DFT results

1. rock salt MgSe, +1.5% [110] uniaxial strain, lateral dimensions fixed: GGA-PBE static permittivity 21.3
2. Hf2SrBaO6 (P4/mmm), P4/mmm-type order, 33% pairs of dissimilar atoms: GGA-PBE volume 14.5 Å³/atom
3. InMo3Se3 (P63/m), +1.5% uniaxial strain parallel to [11-20]: PET-OMat-S (machine-learned potential) energy relative to the unstrained cell 0.231 meV/atom, uniaxial stress, positive in tension 0.253 GPa
4. rock salt InN: CHGNet 0.3.0 (machine-learned potential) bulk modulus 99 GPa; vs experimental value: bulk modulus 163 GPa (rock-salt, high-pressure phase, zero-pressure value, energy-dispersive XRD)